Calculated properties

Formula; System; Method; Remark; Result
WOF4 + Zn(C2H5)2 → WO(C2H5)F3 + Zn(C2H5)F (gas-phase ligand exchange); -; PBE0-D3(BJ)//ωB97X-D3(BJ); not checked against measurements; reaction enthalpy at 298 K 8.6 kJ/mol
the gas-phase ligand exchange NbF5 + SiH(CH3)3 → NbHF4 + SiF(CH3)3; -; ωB97M-V//ωB97X-D3(BJ); not checked against measurements; "reaction enthalpy at 298 K 2.8 kJ/mol; Gibbs energy of reaction at 100 °C and 1 bar -1.2 kJ/mol; Gibbs energy of reaction at 200 °C and 1 bar -2.5 kJ/mol; Gibbs energy of reaction at 300 °C and 1 bar -3.8 kJ/mol; Gibbs energy of reaction at 400 °C and 1 bar -5.2 kJ/mol"
the gas-phase reaction AlMeCl2 + NH3 → AlMeCl(NH2) + HCl; -; ωB97M(2)//PBE0-D3(BJ); not checked against measurements; reaction enthalpy at 298 K 60.0 kJ/mol
gas-phase reaction AlH(CH3)Cl → Al(CH3) + HCl; -; ωB97M-V//PBE0-D3(BJ); this method missed its lab check; reaction enthalpy at 298 K 268.6 kJ/mol
gas-phase reaction MoH(NMe2)3 → Mo(NMe2)2 + HNMe2; -; PBE0-D3(BJ); "not checked against measurements; a ground state's spin is unsure"; "reaction enthalpy at 298 K 170.3 kJ/mol; reaction entropy at 298 K and 1 bar 161 J/(mol K)"
the gas-phase reaction Ni(acac)2 → Ni(acac)(CH3) + CH3C(O)CHCO; acac: acetylacetonate; PBE0-D3(BJ); "not checked against measurements; a ground state's spin is unsure"; "reaction enthalpy at 298 K 282.7 kJ/mol; reaction entropy at 298 K and 1 bar 249 J/(mol K)"
gas-phase reaction AsH2(NEtMe) → AsH2(NHMe) + C2H4; -; ωB97M(2)//PBE0-D3(BJ); not checked against measurements; reaction enthalpy at 298 K 80.6 kJ/mol
gas-phase reaction Mn(MeCp)(CO)3 + H2O → Mn(OH)(CO)3 + MeCpH; -; ωB97M(2)//PBE0-D3(BJ); "not checked against measurements; far from the other functionals"; reaction enthalpy at 298 K 272.0 kJ/mol
gas-phase ligand exchange Nb((CH3)3CN)(N(CH3)2)3 + Al(CH3)3 → Nb((CH3)3CN)(N(CH3)2)2(CH3) + Al(N(CH3)2)(CH3)2; -; r²SCAN-D4//ωB97X-D3(BJ); not checked against measurements; reaction enthalpy at 298 K 0.1 kJ/mol
gas-phase reaction InMe2Et → InHMe2 + C2H4; -; ωB97M(2)//PBE0-D3(BJ); not checked against measurements; reaction enthalpy at 298 K 100.3 kJ/mol
gas-phase reaction SiH3F → SiH2F + H; -; rev-vdW-DF2//PBE0-D3(BJ); not checked against measurements; reaction enthalpy at 298 K 380.9 kJ/mol
gas-phase reaction CH3CH(CH3)OH → CH3CHCH2 + H2O; -; CCSD(T)//PBE0-D3(BJ); not checked against measurements; reaction enthalpy at 298 K 51.3 kJ/mol
gas-phase reaction V(NMe2)4 + HF → VF(NMe2)3 + HNMe2; -; PBE0-D3(BJ); not checked against measurements; "reaction enthalpy at 298 K -74.4 kJ/mol; reaction entropy at 298 K and 1 bar 48 J/(mol K)"
gas-phase reaction Mo(EtCp)2H2 → Mo(EtCp)2 + H2; -; ωB97M-V//PBE0-D3(BJ); not checked against measurements; "reaction enthalpy at 298 K 106.3 kJ/mol; Gibbs energy of reaction at 298 K and 1 bar 63 kJ/mol; Gibbs energy of reaction at 500 K and 1 bar 34 kJ/mol; Gibbs energy of reaction at 700 K and 1 bar 4 kJ/mol"
gas-phase reaction CH3C(CH2)NCH2 → CH2CNCH2 + CH3; -; rev-vdW-DF2//PBE0-D3(BJ); not checked against measurements; reaction enthalpy at 298 K 344.5 kJ/mol
NbF5 + Si2H6 → NbHF4 + SiH3SiH2F (gas-phase ligand exchange); -; PBE0-D3(BJ)//ωB97X-D3(BJ); not checked against measurements; reaction enthalpy at 298 K 47.6 kJ/mol
gas-phase reaction Se(OiPr)2 → SeH(OiPr) + Me2CO; -; r²SCAN-D4//PBE0-D3(BJ); not checked against measurements; reaction enthalpy at 298 K 8.4 kJ/mol
gas-phase H2 activation by Pt(CH3)2(CO) through oxidative addition to yield PtH2(CH3)2(CO); -; PW6B95-D3(BJ)//ωB97X-D3(BJ); "the same calculation in ωB97M-V missed its lab check on transition metals' reaction enthalpies; a species has a lower, rearranged form; strong spin-orbit coupling is left out; a species is a high-lying triplet, not what would really form"; reaction enthalpy at 298 K 189.5 kJ/mol
gas-phase reaction MoCp2 + SiH3OH → MoH(OSiH3)Cp2; "second reactant: a molecular model of a lone silanol, in its smallest model; surface modeled: silica"; PW6B95-D3(BJ)//ωB97X-D3(BJ); not checked against measurements; reaction enthalpy at 298 K -112.5 kJ/mol
gas-phase insertion WH2Cp2 + SiH2 → WH(SiH3)Cp2; -; ωB97M-V//ωB97X-D3(BJ); this method missed its lab check on transition metals' reaction enthalpies; "reaction enthalpy at 298 K -256.4 kJ/mol; Gibbs energy of reaction at 100 °C and 1 bar -197.3 kJ/mol; Gibbs energy of reaction at 200 °C and 1 bar -181.1 kJ/mol; Gibbs energy of reaction at 300 °C and 1 bar -164.9 kJ/mol; Gibbs energy of reaction at 400 °C and 1 bar -148.9 kJ/mol"
gas-phase reaction SiCl(CH3)3 + Si(NH2)(OSiH3)3 → Si(CH3)3(NH2) + SiCl(OSiH3)3; "second reactant: a molecular model of an amino group on oxide; surface modeled: silicon oxynitride"; PBE0-D3(BJ)//ωB97X-D3(BJ); not checked against measurements; reaction enthalpy at 298 K 28.1 kJ/mol
gas-phase HCl activation by Co(CH2CHCH2)(CO)2 through oxidative addition to yield CoH(CH2CHCH2)Cl(CO)2; -; r²SCAN-D4//ωB97X-D3(BJ); "the same calculation in ωB97M-V missed its lab check on transition metals' reaction enthalpies; a species has a lower, rearranged form; the path may end in a higher isomer of the product"; reaction enthalpy at 298 K -42.0 kJ/mol
gas-phase reaction Hf(N(CH3)2)3Cp + SiH3OH → Hf(N(CH3)2)2(OSiH3)Cp + HN(CH3)2; "second reactant: a molecular model of a lone silanol, in its smallest model; surface modeled: silica"; r²SCAN-D4//ωB97X-D3(BJ); not checked against measurements; reaction enthalpy at 298 K -96.0 kJ/mol
gas-phase reaction BiH2(nPr) → BiH3 + propene; -; ωB97M-V//PBE0-D3(BJ); not checked against measurements; "reaction enthalpy at 298 K 87.1 kJ/mol; Gibbs energy of reaction at 298 K and 1 bar 42 kJ/mol; Gibbs energy of reaction at 500 K and 1 bar 10 kJ/mol; Gibbs energy of reaction at 700 K and 1 bar -21 kJ/mol"
gas-phase silylation reaction Nb(CH3)3Cl2 + SiH4 → Nb(SiH3)(CH3)3Cl + HCl; -; CCSD(T)//ωB97X-D3(BJ); not checked against measurements; reaction enthalpy at 298 K 156.4 kJ/mol
gas-phase protolysis MoO2Br2 + CH3CH(CH3)OH → MoO2(CH3CH(CH3)O)Br + HBr; -; r²SCAN-D4//ωB97X-D3(BJ); the same calculation in ωB97M-V missed its lab check on transition metals' reaction enthalpies; reaction enthalpy at 298 K -2.3 kJ/mol
gas-phase reaction Ga(OtBu)3 → Ga(OH)(OtBu)2 + Me2C=CH2; -; CCSD(T)//PBE0-D3(BJ); not checked against measurements; reaction enthalpy at 298 K 63.0 kJ/mol
gas-phase reaction Ta(NtBu)(NEt2)3 + H2 → Ta(NtBu)H(NEt2)2 + HNEt2; -; ωB97M-V//PBE0-D3(BJ); not checked against measurements; "reaction enthalpy at 298 K 76.7 kJ/mol; Gibbs energy of reaction at 298 K and 1 bar 56 kJ/mol; Gibbs energy of reaction at 500 K and 1 bar 40 kJ/mol; Gibbs energy of reaction at 700 K and 1 bar 25 kJ/mol"
gas-phase reaction Zn(NEtMe)2 → Zn(NHMe)(NEtMe) + C2H4; -; ωB97M(2)//PBE0-D3(BJ); not checked against measurements; reaction enthalpy at 298 K 86.0 kJ/mol
gas-phase reaction AsH2(NEt2) → AsH2(NHEt) + C2H4; -; ωB97M-V//PBE0-D3(BJ); not checked against measurements; "reaction enthalpy at 298 K 72.6 kJ/mol; Gibbs energy of reaction at 298 K and 1 bar 23 kJ/mol; Gibbs energy of reaction at 500 K and 1 bar -11 kJ/mol; Gibbs energy of reaction at 700 K and 1 bar -44 kJ/mol"
gas-phase reaction cyclo[C(CH2CH3)(SiH3)CHCHCHCH] → cyclo[CH(CH2CH3)CHCHCHCH] + SiH2; -; rev-vdW-DF2//PBE0-D3(BJ); not checked against measurements; reaction enthalpy at 298 K 242.7 kJ/mol
abstraction reaction NbF5 + CH3 → NbF4 + CH3F in the gas phase; -; ωB97M-V//ωB97X-D3(BJ); this method missed its lab check on transition metals' reaction enthalpies; "reaction enthalpy at 298 K 41.5 kJ/mol; Gibbs energy of reaction at 100 °C and 1 bar 33.9 kJ/mol; Gibbs energy of reaction at 200 °C and 1 bar 32.2 kJ/mol; Gibbs energy of reaction at 300 °C and 1 bar 30.8 kJ/mol; Gibbs energy of reaction at 400 °C and 1 bar 29.6 kJ/mol"